Calculated properties

DFT-r2SCAN run on triclinic WO3 (space group P-1) finished: bulk elastic modulus = 42 GPa [measured: WO3 (P21/c): bulk modulus 27 GPa]
DFT-HSE06 run on NbO(PO4) (space group Cc) finished: computed Eg^dir = 4.96 eV
DFT-r2SCAN run on Ba2CuSe3 (space group P4/mmm) finished: density ρ = 5.33 g/cc, formation energy ΔEcp relative to the most competing phases = 24 meV per atom, cohesive energy = 4.24 eV atom⁻¹, total DOS at the Fermi energy = 0.25 per eV per atom
r2SCAN+rVV10 run on KMn4As3 (space group P4/mmm) finished: formation energy from the elements = -0.30 eV atom⁻¹
DFT-PBEsol run on Ni2Pd7Te (space group P-3) (remark: the magnetic order is undecided) finished: net magnetization = 0.21 Bohr magnetons per atom
r2SCAN+U run on AgFeGeO4 (space group I-4) finished: density ρ = 4.76 g/cc, formation energy ΔEcp relative to the most competing phases = 92 meV per atom
DFT-HSE06 run on MgNiFeRuO6 (space group R3) finished: max. atomic moment = 3.97 μB, saturation magnetization = 0.69 T, energy change from FM to the most stable non-FM ordering = -91 meV per magnetic atom
DFT-r2SCAN run on Cu2Ga5O2N (space group Cc) finished: formation energy from the elements = -0.81 eV atom⁻¹
DFT-r2SCAN run on Cu4O (space group P2/m) finished: formation energy from the elements = -0.27 eV atom⁻¹
DFT-r2SCAN run on SrMoN2 (space group Pna21) finished: bulk elastic modulus = 99 GPa
r2SCAN+rVV10 run on TlCd3O(OH)4F3 (space group P1) finished: density ρ = 6.28 g/cc, formation energy ΔEcp relative to the most competing phases = 19 meV per atom, cohesive energy = 3.55 eV atom⁻¹
DFT-HSE06 run on Ni2HfO3(O2) (space group Pnnm) finished: max. atomic moment = 1.69 μB, saturation magnetization = 0.00 T, energy change from FM to the most stable non-FM ordering = -8 meV per magnetic atom
DFT-HSE06 run on ZnGaAlAs2S (space group Pmn21) finished: computed energy gap = 1.91 eV
DFT-r2SCAN run on FePd6Au (space group P4/mmm) finished: atomic volume = 15.0 A^3/atom
r2SCAN+rVV10 run on RbNdTa2O6 (space group Pmma) finished: density ρ = 8.79 g/cc, formation energy ΔEcp relative to the most competing phases = 104 meV per atom, total DOS at the Fermi energy = 0.32 per eV per atom
DFT-r2SCAN run on cementite-type Co3C(0 3 1) surface finished: E_surf = 1.98 J/m2
DFT-r2SCAN run on Sr7LaTi2V6O24 (space group R-3m) finished: density ρ = 5.53 g/cc, formation energy ΔEcp relative to the most competing phases = 3 meV per atom, cohesive energy = 6.23 eV atom⁻¹, total DOS at the Fermi energy = 0.33 per eV per atom
DFT-r2SCAN run on Ba2Sb2Te5 (space group Pbam) finished: formation energy from the elements = -0.98 eV atom⁻¹
DFT-r2SCAN run on GeMoO4 (space group C2/m) finished: atomic volume = 10.2 A^3/atom
r2SCAN+rVV10 run on AlPSe2S2 (space group P222) finished: atomic volume = 27.1 A^3/atom
r2SCAN+U run on AuCrF3 (space group P4/mmm) finished: formation energy from the elements = -1.76 eV atom⁻¹
r2SCANh run on PdTiO4 (space group I41md) finished: formation energy from the elements = -1.86 eV atom⁻¹
DFT-r2SCAN run on Co2Mo5N8 (space group P2/m) finished: max. atomic moment = 2.27 μB, saturation magnetization = 0.00 T, unsigned degree of spin polarisation at EF = 0.00 %, energy change from FM to the most stable non-FM ordering = -74 meV per magnetic atom
r2SCAN+U run on CuVF4 (space group Cmmm) finished: formation energy from the elements = -2.47 eV atom⁻¹